Calculations on Ir substituting for Zn in ZnTe [F-43m] (1 in 16) with r2SCAN+rVV10 yield a total magnetic moment per cell of 3 μ_B and a largest atomic spin magnetic moment of 1.413 μ_B.
With MACE-MPA-0+D3(BJ) (machine-learned potential), we obtain for Mg2GeO4 [Fddd] an E_form of -2.5 eV/atom.